Calculated properties

With HSE, we obtain for the (10-10) facet of PdRh2Ru in R-3m, No. 166 (film thickness 7.7 Å) a density of states N(E) averaged over approximately E_F ± 0.2 eV of 0.892 states/eV per atom.
Calculations on a 2D sheet of Pt4SSe4Te3 in Pm, No. 6 (2 ML) with HISS yield a density of states N(E) averaged over approximately E_F ± 0.2 eV of 0.125 states/eV per atom.
With GGA-PBEsol, we obtain for the (11-20) facet of Au3BiIn3Sb2 in P3m1, No. 156 (film thickness 9.3 Å) (remark: doubtful) a density of states N(E) averaged over approximately E_F ± 0.2 eV of 0.395 states/eV per atom.
With HSE, we obtain for the (100) surface of Ca4Pd2N in I4/mmm (9.3 Å film) (remark: doubtful: the k-mesh, or the interpolation on it, may be too coarse) a density of states N(E) averaged over approximately E_F ± 0.2 eV of 0.293 states/eV per atom.
With GGA-PBEsol, we obtain for the (11-20) facet of Fe3MnNi in R3m, No. 160 (film thickness 6.1 Å) (remark: doubtful) a density of states N(E) averaged over approximately E_F ± 0.2 eV of 1.258 states/eV per atom, a spin polarization near the Fermi level of -22.26 % and a largest single-site spin moment (m_max) of 3.268 Bohr magnetons.
Calculations on the (100) facet of Ca2Ni2Zn in Immm, No. 71 (film thickness 4.1 Å) with HSE03 yield a density of states N(E) averaged over approximately E_F ± 0.2 eV of 0.329 states/eV per atom.
With WC, we obtain for the (001) facet of AgHfSc in Pnma, No. 62 (film thickness 12.0 Å) a density of states N(E) averaged over approximately E_F ± 0.2 eV of 1.704 states/eV per atom.
With GGA-PBEsol, we obtain for the (101) facet of AgCu3 in P4/nmm, No. 129 (film thickness 8.0 Å) a density of states N(E) averaged over approximately E_F ± 0.2 eV of 0.333 states/eV per atom.
Calculations on Mg2Pd2In3 in C2/m with r2SCAN+SOC yield a density of states N(E) averaged over approximately E_F ± 0.2 eV of 0.266 states/eV per atom.
Calculations on Ba2Zn2SiSn in P-6m2 with GGA-PBEsol yield a density of states N(E) averaged over approximately E_F ± 0.2 eV of 0.329 states/eV per atom, a Voigt–Reuss–Hill shear modulus of 27.88 GPa, an E_VRH of 69.14 GPa, an elastic stiffness coefficient c11 of 89.77 GPa, an elastic stiffness coefficient c12 of 29.85 GPa and an elastic stiffness coefficient c13 of 26.02 GPa.
With HISS+SOC, we obtain for Cu2MgY2 in P4/mbm, No. 127 (remark: doubtful) a density of states N(E) averaged over approximately E_F ± 0.2 eV of 0.796 states/eV per atom.
With SG4, we obtain for Al5Co4Ni in P4/mmm, No. 123 a density of states N(E) averaged over approximately E_F ± 0.2 eV of 0.537 states/eV per atom.
Calculations on the (111) facet of AsFe3 in Pm-3m, No. 221 (film thickness 4.1 Å) with HSEsol yield a density of states N(E) averaged over approximately E_F ± 0.2 eV of 0.282 states/eV per atom and a largest single-site spin moment (m_max) of 3.161 Bohr magnetons.
With MS-PBEl, we obtain for the (100) facet of Ca2Pd3Sb2 in C2/m, No. 12 (film thickness 5.0 Å) (remark: doubtful) a density of states N(E) averaged over approximately E_F ± 0.2 eV of 0.682 states/eV per atom.
With GGA-PBEsol, we obtain for the (101) facet of Nb2Si in I4/mcm, No. 140 (film thickness 3.9 Å) a density of states N(E) averaged over approximately E_F ± 0.2 eV of 0.907 states/eV per atom.
Calculations on the (100) surface of CaMg2Cu4 in I4/mmm (16.4 Å film) with r2SCAN+rVV10 yield a density of states N(E) averaged over approximately E_F ± 0.2 eV of 0.372 states/eV per atom.